alpha-AlF3 (01-12), 5-fold coordinated site, reaction Al* + 3 F* + Hhfac(g) → Al vacancy + AlF2(hfac)(g) + HF(g) at a top Al atom (originally bonded to 5 F), in-plane supercell area: 1.92 nm2 by rev-vdW-DF2//r2SCAN+rVV10 (remark: r2SCAN+rVV10 missed its lab check on which materials etch) => overall reaction energy per atom removed 3.95 eV
MoSi2 (space group I4/mmm), Ag in solid solution, rich limits from the elemental reference phases or the onset of spontaneous vacancy formation, neglecting secondary compound phases by optB86b-vdW on r2SCAN geometries (remark: the same calculation in r2SCAN missed its lab check; may not be converged with the cell's size; this route is in doubt) => equilibrium activation energy of diffusion by Mo vacancies, from its most stable site (Mo-rich) 11.34 eV, equilibrium activation energy of diffusion by Si vacancies, from its most stable site (Mo-rich) 2.51 eV, equilibrium activation energy of diffusion by Mo vacancies, from its most stable site (Si-rich) 7.99 eV, equilibrium activation energy of diffusion by Si vacancies, from its most stable site (Si-rich) 3.30 eV